- W monomer on a pseudomorphic Pd monolayer supported on W(110): r2SCAN+rVV10 (remark: the added element's arrangement is assumed) shortest interatomic distance to Pd at the top of the lowest hopping barrier 2.48 Å, transition-state height above the clean surface's topmost atom, for the lowest-barrier hop 2.05 Å, Bader charge at the saddle point for the most favorable hop 0.38 e, abs(μ_spin) on the adatom (Hirshfeld, easiest-hop saddle) 3.39 Bohr magnetons
- a single Co adatom on Pd(111): PBEsol shortest interatomic distance to Pd at the top of the lowest hopping barrier 2.29 Å, transition-state height above the clean surface's topmost atom, for the lowest-barrier hop 1.65 Å, Bader charge at the saddle point for the most favorable hop 0.42 e, abs(μ_spin) on the adatom (Hirshfeld, easiest-hop saddle) 2.38 Bohr magnetons